First-principles data

Compound	Case	Functional	Remark	Result
hydroxylated α-Al2O3(0001), with 15.3 bridging OH per nm²	ordered monolayer of the aminosilane C15H35NSi (O-H* + R-SiMe2(NMe2) → O-SiMe2R* + HNMe2, R = undecyl), 2.56 molecules per nm², 2 per cell	rev-vdW-DF2	this kind of calculation missed its lab check; such changes were mostly too negative	change in work function on coating (the step in the vacuum level, with no band bending) 0.26 eV
pristine (0001) facet of Ru	ordered monolayer of the thiol C12H10S (R-SH → RS* + ½ H2, R = biphenyl-4-yl), 4.54 × 10¹⁴ molecules/cm², 2 per cell	BEEF-vdW on rev-vdW-DF2 geometries	this kind of calculation missed its lab check; such changes were mostly too negative	change in work function on coating -1.90 eV
pristine (100) facet of Cu	ordered monolayer of the phosphonic acid C12H27O3P (R-PO(OH)2 → RPO3H* + ½ H2, R = dodecyl), 5.26 × 10¹⁴ molecules/cm², 2 per cell	optB88-vdW on rev-vdW-DF2 geometries	this kind of calculation missed its lab check; such changes were mostly too negative; noisy by about 0.05 eV; a proton has passed between the heads, so the equation gives their average form	change in work function on coating -0.79 eV
pristine (110) facet of Ta	ordered monolayer of the thiol C6H6S (R-SH → RS* + ½ H2, R = phenyl), 5.21 × 10¹⁴ molecules/cm², 2 per cell	rev-vdW-DF2	this kind of calculation missed its lab check; such changes were mostly too negative	change in work function on coating -2.19 eV
bare m-WO3(001) surface	ordered monolayer of the thiol C11H22S (R-SH → RS* + H*, R = undec-10-enyl, H* on a surface anion), 3.69 × 10¹⁴ molecules/cm², 2 per cell	r2SCAN+rVV10 on rev-vdW-DF2 geometries	this kind of calculation missed its lab check; such changes were mostly too negative; protons moved, so the layer isn't quite the equation's product	change in work function on coating (the step in the vacuum level, with no band bending) -1.72 eV
unfunctionalized Cu2O(111)	ordered monolayer of the thiol C12H10S (R-SH → RS* + H*, R = biphenyl-4-yl, H* on a surface anion), 3.23 × 10¹⁴ molecules/cm², 1 per cell	r2SCAN+rVV10 on rev-vdW-DF2 geometries	this kind of calculation missed its lab check; such changes were mostly too negative; a non-stoichiometric surface may be more stable; includes a rearrangement of the surface	change in work function on coating (the step in the vacuum level, with no band bending) -1.22 eV
bare Mo(110)	ordered monolayer of the amine C8H19N (R-NH2 → RNH2*, R = octyl), 3.58 molecules per nm², 1 per cell	BEEF-vdW on rev-vdW-DF2 geometries	this kind of calculation missed its lab check; such changes were mostly too negative	change in work function on coating -2.20 eV
bare monoclinic ZrO2(-111)	ordered monolayer of the amine C8H19N (R-NH2 → RNH2*, R = octyl), 4.51 molecules per nm², 2 per cell	rev-vdW-DF2	this kind of calculation missed its lab check; such changes were mostly too negative	change in work function on coating (the step in the vacuum level, with no band bending) -2.47 eV
bare Co(0001)	ordered monolayer of the alkyne C10H18 (R-C≡CH → RCC* + ½ H2, R = octyl), 3.81 molecules per nm², 1 per cell	r2SCAN+rVV10 on rev-vdW-DF2 geometries	this kind of calculation missed its lab check; such changes were mostly too negative	change in work function on coating -1.31 eV
bare monoclinic HfO2(-111)	ordered monolayer of the alcohol C12H26O (R-OH → RO* + H*, R = dodecyl, H* on a surface anion), 4.58 molecules per nm², 2 per cell	r2SCAN+rVV10 on rev-vdW-DF2 geometries	this kind of calculation missed its lab check; such changes were mostly too negative; protons moved, so the layer isn't quite the equation's product	change in work function on coating (the step in the vacuum level, with no band bending) -1.63 eV
pristine (101) face of TiO2 in the anatase structure	ordered monolayer of the sulfonic acid C8H18O3S (R-SO3H → RSO3* + H*, R = octyl, H* on a surface anion), 2.58 × 10¹⁴ molecules/cm², 1 per cell	optB88-vdW on rev-vdW-DF2 geometries	this kind of calculation missed its lab check; such changes were mostly too negative	change in work function on coating (the step in the vacuum level, with no band bending) -0.19 eV
H-terminated Si(111) (one H per surface Si atom)	ordered monolayer of the alkene C20H40 (Si-H* + R-CH=CH2 → Si-CH2CH2R*, R = octadecyl), 5.21 × 10¹⁴ molecules/cm², 2 per cell	r2SCAN+rVV10 on rev-vdW-DF2 geometries	this kind of calculation missed its lab check; such changes were mostly too negative	change in work function on coating (the step in the vacuum level, with no band bending) -0.92 eV
bare W(110)	ordered monolayer of the alkyne C12H5F17 (R-C≡CH → RCC* + ½ H2, R = 1H,1H,2H,2H-perfluorodecyl), 3.54 molecules per nm², 1 per cell	rev-vdW-DF2	this kind of calculation missed its lab check; such changes were mostly too negative	change in work function on coating 0.57 eV
α-cristobalite SiO2(101) surface with 4.9 single silanol groups per nm²	ordered monolayer of the aminosilane C10H12F5NSi (O-H* + R-SiMe2(NMe2) → O-SiMe2R* + HNMe2, R = pentafluorophenyl), 2.45 × 10¹⁴ molecules/cm², 2 per cell	r2SCAN+rVV10 on rev-vdW-DF2 geometries	this kind of calculation missed its lab check; such changes were mostly too negative	change in work function on coating (the step in the vacuum level, with no band bending) 0.19 eV
unfunctionalized TiN(100)	ordered monolayer of the carboxylic acid C7H6O2 (R-COOH → RCOO* + ½ H2, R = phenyl), 4.48 × 10¹⁴ molecules/cm², 2 per cell	BEEF-vdW on rev-vdW-DF2 geometries	this kind of calculation missed its lab check; such changes were mostly too negative	change in work function on coating -0.07 eV
bare Rh(111)	ordered monolayer of the thiol C4H10S (R-SH → RS* + ½ H2, R = butyl), 5.36 molecules per nm², 1 per cell	optB88-vdW on rev-vdW-DF2 geometries	this kind of calculation missed its lab check; such changes were mostly too negative; noisy by about 0.05 eV	change in work function on coating -1.93 eV